Calculated properties

LaCl3(10-10) surface, reaction La* + 3 Cl* + 3 CF3COOH(g) → La vacancy + La(CF3COO)3(g) + 3 HCl(g) at a top La atom (originally bonded to 8 Cl), 1.96 nm² surface cell
functional: RPBE//r2SCAN+rVV10
remark: r2SCAN+rVV10 missed its lab check on which materials etch
energy of the overall reaction per atom removed: 2.02 eV

β-ZrF4(100) + 1 ZrF4 unit, reaction Zr* + 4 F* + 3 HI(g) → ZrFI3(g) + 3 HF(g) at the added Zr atom (originally bonded to 6 F), 1.54 nm² surface cell
functional: ωB97M-V//r2SCAN+rVV10
remark: r2SCAN+rVV10 missed its lab check on which materials etch
energy of the overall reaction per atom removed: 3.10 eV

bulk crystalline MnCl2 in R-3m, etch reaction MnCl2(s) + CH3CN(g) → MnCl2(CH3CN)(g)
functional: RPBE//r2SCAN+rVV10
remark: only r2SCAN+rVV10 has a lab check's verdict
energy of the overall reaction per atom removed: 0.26 eV

adsorbate-free β-Ga2O3(010), reaction Ga* + 3 HCl(g) + NMe3(g) → Ga vacancy holding 3 H + GaCl3(NMe3)(g) at a top Ga atom (originally bonded to 3 O), 1.37 nm² surface cell
functional: HSE06-D3(BJ)//r2SCAN+rVV10
remark: not checked against measurements; the surface is metastable, as it has a lower form
energy of the overall reaction per atom removed: -5.66 eV